Simulation summary

With PBE+U, we obtain for Na3PdMnO4 [Cmcm] a cell parameter a of 5.904 angstrom, a lattice constant b of 8.512 angstrom and a lattice parameter c of 10.83 angstrom. Calculations on monoclinic FeNiS4 [#10] (+1% uniaxial strain along [100], other dimensions held) with LDA yield a mean nearest-neighbor separation of 2.190 angstrom, a shortest S–X distance (X in the first shell) of 2.117 angstrom and a longest S–neighbour distance in the first coordination sphere of 2.305 angstrom. With GGA-PBEsol, we obtain for GeSi7 [Cm] (at 0.5 GPa) a cell parameter a of 12.78 angstrom, a lattice constant b of 3.856 angstrom, a lattice parameter c of 6.671 angstrom, a density ρ of 2.763 g/cm^3, a mean nearest-neighbor separation of 2.351 angstrom and a shortest Si–X distance (X in the first shell) of 2.340 angstrom. Calculations on tetragonal RuCoSnAl [#99] (on the lattice of RuCoGaAl) with GGA-PBE yield a mean nearest-neighbor separation of 2.515 angstrom and an avg. NN distance at the Sn site (14 neighbors) of 2.752 angstrom. With GGA-PBEsol, we obtain for PtHgIn [P3m1] (-3.6% biaxial strain in the (0001) plane) (remark: doubtful) a strain energy per atom of 20.48 meV atom⁻¹. Calculations on tetragonal KZn2Ga2 [#129] with GGA-PBE yield a density ρ of 4.632 g/cm^3, a mean nearest-neighbor separation of 2.812 angstrom, a cell parameter a of 4.446 angstrom, a lattice parameter c of 11.22 angstrom and an avg. NN distance at the K site (16 neighbors) of 3.498 angstrom. Calculations on orthorhombic ZrTaTi2Si4 [#47] with r²SCAN yield a N(E) within ~0.2 eV of EF of 0.509 states/eV per atom. Calculations on β-Nb2N (+1.2% biaxial strain in the (0001) plane) with PET-OMAD-S (machine-learned potential) yield a strain energy per atom of 3.648 meV atom⁻¹ and an avg. in-plane stress (+ = tension) of 3.635 GPa. With GGA-PBE, we obtain for a sheet of SnBiGaSe4 (remark: doubtful) a conduction band minimum below the vacuum level of 5.03 eV. With GGA-PBEsol, we obtain for ZrNb2C3 [P-3m1] a ρλ product along [001] of 11.28 10⁻¹⁶ Ω m². Calculations on monoclinic SnSiO4 [#7] (-1% biaxial strain in the (001) plane) with TPSS yield a strain energy per atom of 0.994 meV atom⁻¹ and an avg. in-plane stress (+ = tension) of -0.751 GPa. Calculations on a 2D form of AlN with GGA-PBE yield a lowest q = 0 optical phonon frequency ν_opt (minus sign if imaginary) of 414.9 1/cm. With rSCAN, we obtain for rhombohedral W2Mo3 [#166] a volume of 16.2 A^3/atom. Calculations on tetragonal BeCuO2 [#122] with MACE-MPA-0 (machine-learned potential) yield an enthalpy of formation of -1.65 eV atom⁻¹. With LDA, we obtain for cubic Hg4TeO7 [#216] a N(E) within ~0.4 eV of EF of 0.281 states/eV per atom. Calculations on cubic CsSnBr3 [#221] with LDA yield a volume of 36.8 A^3/atom. Calculations on hexagonal MoReS2Se2 [#187] (-1.5% uniaxial strain along [11-20]) with rev-vdW-DF2 yield a N(E) within ~0.2 eV of EF of 0.355 states/eV per atom. With r²SCAN+D3(BJ), we obtain for Hf4ZrSe10 [P-3m1] (-1.6% biaxial strain in the (0001) plane) a cell parameter a of 3.692 angstrom, a lattice parameter c of 31.18 angstrom, a density ρ of 7.196 g/cm^3, a mean nearest-neighbor separation of 2.655 angstrom, a shortest Se–X distance (X in the first shell) of 2.651 angstrom and a longest Se–neighbour distance in the first coordination sphere of 2.670 angstrom. Calculations on monoclinic SnGe2Si3N8 [#6] (-1% uniaxial strain along [100]) with GGA-PBEsol yield a volume of 12.0 A^3/atom. Calculations on trigonal Cd2SSe [#156] with GGA-PBEsol yield a volume of 26.5 A^3/atom. Calculations on orthorhombic CaIrS2O [#63] (at 7.5 GPa) with r²SCAN0 yield a computed VBM–CBM gap of 0.00 eV. Calculations on rhombohedral NaBiO3 [#161] (started as Cc) with r²SCAN (remark: doubtful) yield a lattice parameter c of 14.17 angstrom. Calculations on trigonal ZnSiN2 [#156] with r²SCAN yield a directionally averaged hole effective mass (harmonic mean) of 0.623 m_0. With GGA-PBE, we obtain for orthorhombic WMo2 [#69] a N(E) within ~0.2 eV of EF of 0.548 states/eV per atom and an average Fermi velocity of 7.549 10⁵ m/s.